{"compound": "t-ZrO2", "experiment": "ZrO2 (tetragonal, P42/nmc): smallest direct gap 5.87 eV (film, nanostructure, 5 nm layers in Al2O3 nanolaminate, Al2O3 absorption subtracted, optical transmission and reflection)", "method": "r²SCANh", "calculated minimum vertical band gap [eV]": 5.598}
{"compound": "monoclinic TiPtTe4", "space_group": "P2/m, monoclinic", "method": "vdW-DF-C09", "calculated band gap [eV]": 0.00}
{"compound": "rhombohedral RuCo3Ni", "space_group": "R3m, rhombohedral", "method": "PET-OMat-S (machine-learned potential)", "K0 [GPa]": 198}
{"compound": "tetragonal Zr4CSb4", "space_group": "I4/mmm, tetragonal", "method": "DFT-PBEsol", "cell volume per atom [Å3/atom]": 29.9}
{"compound": "monoclinic LaMnTeO6", "space_group": "Cc, monoclinic", "method": "DFT-r2SCAN", "highest spin magnetic moment among all atomic sites [μ_B]": 3.740}
{"compound": "TiTe2", "system": "2D sheet", "method": "RPBE", "mean density of states in a window of roughly ±0.4 eV centred on EF [states/eV per atom]": 0.489}
{"compound": "orthorhombic Ti2CrN3", "space_group": "Immm, orthorhombic", "system": "(001) biaxial strain, ε = -1.6%", "method": "SevenNet-0 (machine-learned potential)", "strain energy Es [meV per atom]": 4.885, "average in-plane stress (tensile positive) [GPa]": -5.290}
{"compound": "monoclinic ordered W0.5Mo0.5", "space_group": "P21/m, monoclinic", "method": "DFT-PBE", "unit-cell edge length a [Å]": 2.747, "b [Å]": 4.480, "c [Å]": 5.263, "mass per unit volume [g/cm3]": 14.57, "mean nearest-neighbor separation [Å]": 2.743, "interaxial angle β in the conventional cell [degrees]": 100.0}
{"compound": "ordered Sn0.25Ge0.75Se", "system": "2D sheet, in-plane εxx = εyy = -0.8%", "method": "rSCAN", "remark": "doubtful: it relaxed to a cell whose proportions differ from the given one's by over 8%", "VBM depth below vacuum [eV]": 4.83}
{"compound": "monoclinic HfZr5N6", "space_group": "C2/m, monoclinic", "system": "under uniaxial strain of +1% in the [010] direction", "method": "DFT-PBEsol", "cell volume per atom [Å3/atom]": 11.8}
{"compound": "orthorhombic YNbO4", "space_group": "Cmmm, orthorhombic", "system": "under 6 GPa pressure", "experiment": "YNbO4 (C2/c) at ambient pressure: optical gap 4.4 eV (luminescence excitation spectrum)", "method": "DFT-r2SCAN", "calculated minimum vertical band gap [eV]": 2.958}
{"compound": "GaAl2As3", "space_group": "Cm", "method": "MACE-MPA-0 (machine-learned potential)", "cell volume per atom [Å3/atom]": 23.5}